LaEuMn2O6 in P4/mmm by GGA-PBEsol → density of states within about 0.2 eV of the Fermi level 1.246 states/eV per atom, spin polarisation near the Fermi level 81.07 %, largest spin moment on one atom 6.421 μB
Cu₃FeMg₂ in R-3m, No. 166 by TASK (remark: not the ground state) → density of states within about 0.2 eV of the Fermi level 0.502 states/eV per atom, spin polarisation near the Fermi level -26.69 %, largest spin moment on one atom 3.033 μB
Pt₃V₂ in Immm, No. 71, +3% biaxial strain in the (100) plane by LAK → density of states within about 0.2 eV of the Fermi level 0.775 states/eV per atom
C54 TiGe₂, +3% uniaxial strain along [100], other dimensions held by r²SCAN+rVV10 → density of states within about 0.2 eV of the Fermi level 0.335 states/eV per atom, energy relative to the unstrained cell 10.02 meV/atom, uniaxial stress, positive in tension 6.642 GPa
CoNi6Sb in P4/mmm by GGA-PBEsol → density of states within about 0.2 eV of the Fermi level 1.282 states/eV per atom, spin polarisation near the Fermi level -71.15 %, largest spin moment on one atom 1.828 μB
Bi₂ZrHf₃P₂ in P3m1, No. 156 by r²SCAN+SOC → density of states within about 0.2 eV of the Fermi level 0.228 states/eV per atom
Cu₃IrTa₄ in Pmmm, No. 47, +0.75% uniaxial strain along [010] by HISS+SOC → density of states within about 0.2 eV of the Fermi level 0.606 states/eV per atom, energy relative to the unstrained cell 0.304 meV/atom, uniaxial stress, positive in tension 0.628 GPa
In₃MgBa in I-4m2, No. 119, +1.5% uniaxial strain along [100] by HSE → density of states within about 0.2 eV of the Fermi level 0.273 states/eV per atom